When TaTi2W3 in P4/mmm is calculated with TPSS, the average DOS within approximately ±0.2 eV of the Fermi level is 1.387 states/eV per atom.
We ran HISS on AuCuHfTi in P4mm and found that its average DOS within approximately ±0.2 eV of the Fermi level is 0.384 states/eV per atom and its mean magnitude of the group velocity on the Fermi surface is 5.145 10⁵ m/s.
When ordered In0.4Al0.6P in R3m (on the lattice of In2Al3As5) is calculated with GW (G0W0@r2SCAN), the calculated E_g is 1.98 eV.
When ordered SrAuP0.5Sb0.5 in Amm2 is calculated with r2SCAN+D4, the average DOS within approximately ±0.4 eV of the Fermi level is 0.179 states/eV per atom.
We ran r2SCAN+D3(BJ)-ATM on ordered Sn0.5Si0.5Ge2N4 in Pm (remark: doubtful: it includes the strain energy of another functional's geometry) and found that its energy of mixing ΔE_mix (reference states: SnSi5N8 and SnGe5N8, both in space group Pm) is 19.99 meV per atom.
When AuAg in Fd-3m is calculated with r²SCAN, the heat of formation is -0.06 eV/atom. Experimentally, Ag0.5Au0.5 (alloy, Fm-3m) has a formation enthalpy of -0.95 kcal/mol (solid solution).
We ran TM on WNb2AlC2 in P3m1 and found that its average DOS within approximately ±0.4 eV of the Fermi level is 0.424 states/eV per atom.
When Ba2Mg2OP2 in P63/mmc is calculated with HSE, the calculated lowest direct band-gap energy E_dir is 2.184 eV.
We ran GGA-PBEsol on Zn2OS in I-42d (-3.6% biaxial strain in the (100) plane) and found that its volume is 14.7 Å3/atom.
When NbW5 in P-3m1 is calculated with DFT-LDA, the average DOS within approximately ±0.2 eV of the Fermi level is 0.389 states/eV per atom.
We ran GGA-PBEsol on BiO8Sb3 in C2 and found that its bulk modulus B_0 is 93 GPa.
When ordered Rb2PdSe0.5S1.5 in Cm is calculated with r²SCAN, the heat of formation is -1.07 eV/atom.